1. MoMn2Ga (P4/mmm), (110) surface, 4.2 Å film: PBEsol+DMFT largest screened d-shell local moment in the paramagnetic phase 3.104 μ_B, maximum instantaneous local moment of a d shell 3.417 μ_B
2. RuCoCu2Al5(010) (Imm2), thickness t = 12.3 Å: PBEsol+DMFT largest screened d-shell local moment in the paramagnetic phase 0.438 μ_B, maximum instantaneous local moment of a d shell 1.490 μ_B, quasiparticle mass enhancement factor m*/m_b 1.339
3. PdNiSb(110) (F-43m), thickness t = 4.1 Å: PBEsol+DMFT largest screened d-shell local moment in the paramagnetic phase 0.163 μ_B, maximum instantaneous local moment of a d shell 0.989 μ_B, quasiparticle mass enhancement factor m*/m_b 1.408
4. Ta8RuAlC6 (P-6m2): PBEsol+DMFT largest screened d-shell local moment in the paramagnetic phase 0.092 μ_B, maximum instantaneous local moment of a d shell 1.542 μ_B
5. Mg3MnN3 (Cmcm), neutral N vacancy (5-fold site), 28-atom cell: PBEsol+DMFT largest screened d-shell local moment in the paramagnetic phase 4.109 μ_B, maximum instantaneous local moment of a d shell 4.221 μ_B
6. CoNi2 (Immm): PBEsol+DMFT largest screened d-shell local moment in the paramagnetic phase 1.150 μ_B, maximum instantaneous local moment of a d shell 1.703 μ_B, quasiparticle mass enhancement factor m*/m_b 2.528
7. YB6 (Pm-3m), V substituting for Y, 1 in 8: PBEsol+DMFT largest screened d-shell local moment in the paramagnetic phase 2.793 μ_B, maximum instantaneous local moment of a d shell 3.067 μ_B
8. LaCoGe (P4/nmm): PBEsol+DMFT largest screened d-shell local moment in the paramagnetic phase 0.417 μ_B, maximum instantaneous local moment of a d shell 1.466 μ_B